Crystal & Space group & Case & Theory & Remark & Result \\
\hline
a free-standing (101) film of 12 cation layers cut from polar orthorhombic (Pca21) Hf0.5Zr0.5O2 & - & polar axis c, Hf and Zr in alternate planes, 1×2 cell, with 1 × (O²⁻ added on the positive face and O²⁻ taken off on the negative face) per 74 Å² cell & LDA on r2SCAN+rVV10 geometries & not checked against measurements & vacuum level at the polarization's positive face minus that at its negative face 0.56 eV \\
B-Nb2O5 & C2/c & Co on Nb's site, with the pure elements as reservoirs & rev-vdW-DF2 with HSE06 band edges & not checked against measurements & formation energy with Fermi level in mid gap 8.06 eV; most stable charge with Fermi level in mid gap -2 e \\
the reaction N2H4* → 2 NH2* on Mo(321) precovered with 6.3 I per nm² & - & 1.11 nm² cell & optB88-vdW//rev-vdW-DF2 & the same calculation in rev-vdW-DF2 missed its lab check on clean surfaces' barriers; the barrier may be too high, as the path starts above the reactants' lowest state & activation barrier from the adsorbed reactant 0.83 eV; reverse activation barrier from the separately adsorbed products 3.49 eV; energy of the transition state less that on the clean surface, both relative to the gas 1.09 eV \\
clean NiSi(010) (Pnma setting, b the shortest axis) & - & surface Ni atom (bonded to 4 Si, and to I of the adsorbate; 0.2 Å above the adsorbate-free surface's top heavy atom; one of 2 alike) beside reacted HfI4 (split into HfI2 (on Ni and Si), I (on Ni) and I (on Si)), at a coverage of 0.89/nm² & PBEsol ΔSCF on r2SCAN+rVV10 geometries & its lab check passed, but had no case like this; the thin slab distorts; the surface is metastable, as it has a lower form; its calibration, in a metal, may not carry over; other products may be lower & core-level Ni 2p3/2 binding energy (from the Fermi level, calibrated to one measured line) 852.86 eV \\
Zn3/Al(111) & - & lowest total energy among the structures sampled, no cluster-surface reaction & r2SCAN+rVV10 & this method missed its lab check & binding energy per atom against isolated adatoms (positive if bound) 0.29 eV; energy to detach one atom as an isolated adatom 0.54 eV; energy per atom relative to the bulk metal 0.44 eV; binding energy per atom against free atoms (positive if bound) 1.25 eV \\
isolated W adatom on Cu(111) covered with 0.25 ML of I & - & - & r2SCAN+rVV10 & the adatom is metastable, as it's lower once it enters or rearranges the surface; functionals disagree on its spin; the added element's arrangement is assumed & distance to the nearest Cu atom (at its lowest site) 2.62 Å; height above the clean surface's outermost atom (at its lowest site) -0.13 Å; Bader charge (at its lowest site) 0.87 e; magnitude of its Hirshfeld spin moment (at its lowest site) 2.17 μB \\
beta-Ga2O3 & C2/m & N on O's site next to S on O's site, charge +3, on the O site with 3 Ga at 1.84 to 1.94 Å, atom: S with 1 N at 1.62 Å, 1 O at 1.66 Å and 2 Ga at 2.36 to 2.46 Å, part of the defect & HSE06 ΔSCF on r2SCAN geometries & such values missed their lab check, which had only other elements & core-level S 2p binding-energy shift (relative to S on O's site at charge 0) 5.07 eV \\
4H-SiC(0001) with one hydrogen atom on every top Si atom & - & reaction Si-H* + InMe3 → Si-InMe2* + CH4 (ligand exchange on a hydrogen-ended surface), computational cell spanning 0.98 nm^2 & r2SCAN+rVV10 & on the hexagonally stacked one of this polytype's two terraces & H-C distance at the transition state (a bond that the reaction forms) 1.61 Å; In-Si distance at the transition state (a bond that the reaction forms) 3.22 Å; Si-H distance at the transition state (a bond that the reaction breaks) 1.98 Å; In-C distance at the transition state (a bond that the reaction breaks) 2.37 Å; lower bound on the transition state's imaginary frequency 1355 cm-1 \\